Calculations on a freestanding sheet of zirconium silicon telluride (uniaxial strain ε_xx = +3%, x ∥ shortest lattice vector) with LDA (remark: doubtful) yield an energy difference ΔE with respect to the unstrained lattice of 10.40 meV/atom.
Calculations on hexagonal silver aluminate (space group P6₃/mmc) (+3.6% shear deformation between [112̄0] and [11̄00]) with WC yield an energy difference ΔE with respect to the unstrained lattice of 4.916 meV/atom and a shear stress of 3.947 GPa.